compound; space group; case; experiment; functional; computed energy gap [eV]
6H-ZnS; P63mc; -; band gap = 3.84 eV (6H); HSE06@PBE; 3.19
magnesium zinc oxide (Mg₃ZnO₄); No. 65; uniaxially strained by -2.4% along [010], zero transverse strain; -; GW (G0W0 from PBE); 5.48
cesium lead iodide (CsPbI₃); No. 127; -; -; B3LYP; 2.46
wurtzite CdO; -; -; CdO (rock-salt, Fm-3m): band gap = 0.8 eV (298 K, indirect); PW91; 0.00